Computed values

GaCd$_{2}$AgTe$_{4}$ (space group I$\bar{4}$2m) / r2SCAN meta-GGA / high-frequency dielectric constant ε$_{∞}$ (r2SCAN) 8.51
AlIn$_{3}$N$_{4}$ (space group Cm) / r²SCAN+rVV10 / atomic volume 14.1 Å³/atom
AlMoSi (space group P3$_{2}$12) / phonons alone in r²SCAN, at 300 K / mean free path of conduction electrons at room temperature with the r2SCAN meta-GGA 4.4 nm
stannite GaZn$_{2}$CuS$_{4}$ / an optimally tuned hybrid with spin-orbit coupling / calculated electronic band gap 3.10 eV
Y$_{4}$CN(100) (space group C2/m) / r2SCAN meta-GGA / work function φ 4.09 eV
BaNi$_{2}$As$_{2}$O$_{8}$ (space group R$\bar{3}$), temperature: 300 / Boltzmann equation in the hybrid HSE06 / average phonon broadening relative to mode frequency at room temperature from the BTE with the HSE06 hybrid functional 3.09 % / relative coherence contribution to the lattice thermal conductivity at room temperature (BTE, HSE06) 13.50 %
Ga$_{4}$ZnAs$_{4}$S (space group R3m) / r2SCAN meta-GGA / r2SCAN phonon thermal conductivity in the a direction at room temperature from Boltzmann transport theory 22.29 W/mK / lattice thermal conductivity along the b axis at room temperature (BTE, r2SCAN) 22.29 W/mK / κ$_{L}$ along c at room temperature (r2SCAN-BTE) 17.10 W/mK / thermal-conductivity-weighted median phonon mean free path at room temperature from r2SCAN BTE calculations 201.7 nm / isotope-pure κ$_{ph}$ at room temperature, averaged over directions (BTE, r2SCAN) 20.95 W/mK / four-phonon scattering rate of heat-carrying phonons normalized to their total rate at room temperature (Boltzmann equation, r2SCAN functional) 9.0 %
CrMn$_{2}$I$_{4}$Br$_{2}$ (space group C2/m) / r2SCAN meta-GGA / modulus of elasticity in shear 7 GPa / Young's modulus 17 GPa